DFT results

compound & space group & system & theory & energy of substitution [eV] \\
\hline
LaNi$_{4}$Si & Cmmm & La-site Hf, 1 out of 6 & DFT (PBEsol) & -0.13 \\
AgGa3As2Se2 & P-4m2 & Pb substituting for Ga (next to 2 As and 2 Se), 1 in 12 & DFT (PBEsol) & 1.36 \\